Computed values

formula, space group, system, method, remark, result
(112̄0)-oriented TlCaSbCl₆ surface, P312, 3.5 Å film, HSEsol, -, electron affinity 4.00 eV
(001)-oriented Co₃TaTi₂ surface, Imma, 17.6 Å film, MGGAC, -, calculated band gap 0.00 eV
moissanite-6H (SiC), -, "point defect Fe_Si (site 3 of 3), 1 in 24", DFT-LDA, doubtful: it includes the strain energy of another functional's geometry, substitution energy 3.56 eV
(010)-oriented Au₆Pd₂Cr surface, C2/m, 4.0 Å film, r²SCAN, not the ground state, work function 5.15 eV
YScN2, Cmmm, "P substituting for N (site 4 of 4), 1 in 24", GGA-PBEsol, -, substitution energy 2.57 eV
(112̄0)-oriented CuNiCa₂ surface, R3m, 6.1 Å film, MACE-MPA-0 (machine-learned potential), -, surface energy 0.70 J/m²
(001)-oriented RhTi₂ surface, I4/mmm, 19.4 Å film, vdW-DF-C09, doubtful: it includes the strain energy of another functional's geometry, surface energy 3.22 J/m²
Ni₁₂Pt₂Si₇, P6̄, "point defect V_Si⁰ (site 1 of 3), 42-atom cell, from the pure elements", r²SCAN+rVV10+SOC, doubtful: it includes the strain energy of another functional's geometry, formation energy 3.13 eV
IrRuTaSc, F4̄3m, "point defect Hf_Ta, 1 in 8", WC, -, density of states within about 0.4 eV of the Fermi level 0.810 states/eV per atom
Ga3Al2P4Sb, R3m, -, r²SCAN, -, formation energy -0.50 eV per atom
NbTa₂ZrN₄, P4mm, "point defect Hf_Zr, 1 in 4", r²SCAN, doubtful, substitution energy 0.02 eV
Ni₂Mo₃W₃, P4mm, "point defect Ni_Mo⁰ (next to 6 Mo, 4 Ni and 2 W), 32-atom cell", r²SCAN, -, density of states within about 0.4 eV of the Fermi level 0.815 states/eV per atom
In₂Te₅, C2/m, "2D slab, 1 layer", rVV10, -, cleavage energy 0.39 J/m²
CsRbPtBi2, Cmcm, -, SCAN+rVV10, -, calculated band gap 0.48 eV
Sn₃Cu₈Sc, P3m1, "point defect V_Cu⁰ (site 3 of 4), 36-atom cell, from the pure elements", r²SCAN, -, formation energy 0.69 eV
Y8CTe3S3, R-3m, "neutral H interstitial, 30-atom cell", GGA-PBEsol, -, density of states within about 0.4 eV of the Fermi level 0.398 states/eV per atom
MoN, P6₃/mmc, "point defect K_Mo (site 1 of 2), 1 in 16", HSE, -, density of states within about 0.4 eV of the Fermi level 0.276 states/eV per atom
Hf₂SiAsTe₂, -, 2D slab, AM05, doubtful, density of states within about 0.4 eV of the Fermi level 0.252 states/eV per atom
(101̄0)-oriented Al₂CuRu₃ surface, P3̄m1, 3.6 Å film, rev-vdW-DF2, -, density of states within about 0.2 eV of the Fermi level 1.339 states/eV per atom
ZnIrTaMg, F4̄3m, "point defect Ru_Ir, 1 in 8", PET-OMat-S+D3(BJ) (machine-learned potential), -, substitution energy 0.94 eV
WO₃, Pbcn, "point defect Te_W, 1 in 8", HSE, -, mean distance from the doped site to its 6 nearest neighbours 1.905 Å
AlIn₃As₃Sb, Pmm2, "point defect Al_Sb⁰, 32-atom cell, from the pure elements", optB86b-vdW, doubtful: it includes the strain energy of another functional's geometry, formation energy 2.06 eV
Te₂P₂S, C2/m, -, PET-OMAD-S+D3(BJ) (machine-learned potential), -, volume 21.0 Å³ per atom
(110)-oriented AgSr₂ surface, C2/m, 12.0 Å film, rev-vdW-DF2, -, work function 2.52 eV
KBaSb, F-43m, "(110) surface, 8.6 Å film", DFT-LDA, -, ionization potential 3.20 eV
(101)-oriented Zn₂RuSc₂ surface, I4/mmm, 9.4 Å film, HSE12s, doubtful, density of states within about 0.2 eV of the Fermi level 0.275 states/eV per atom
(110)-oriented cubic MgO₂ surface, -, 5.1 Å film, r²SCAN+D3(BJ)-ATM, -, surface energy 2.19 J/m²
TiWMoAl, F-43m, "(110) surface, 6.6 Å film", r²SCAN, -, mean distance to the nearest neighbour 2.661 Å; distance between the film's outermost nuclei 4.593 Å; shortest distance between two atoms 2.562 Å
Zn₂AgSc, Fm3̄m, "point defect Sc_Ag⁰, 32-atom cell, from the pure elements", PET-OMAD-S (machine-learned potential), -, formation energy 0.26 eV
Al₂Ga₂Te₅Se, P1, -, HSE, -, density 4.888 g/cm³; mean distance to the nearest neighbour 2.550 Å; lattice constant a 7.110 Å; lattice constant b 7.248 Å; lattice constant c 7.253 Å; mean distance from Te to its 2 nearest neighbours 2.619 Å
NiIrCa, C2/m, "point defect V_Ir⁰, 36-atom cell, from the pure elements", HSE, doubtful: it includes the strain energy of another functional's geometry, formation energy 1.89 eV
Mn3Ga2Al, Cmmm, "(100) surface, 3.8 Å film", HISS, -, density of states within about 0.2 eV of the Fermi level 0.266 states/eV per atom; spin polarisation near the Fermi level 27.65 %; largest spin moment on one atom 4.337 μB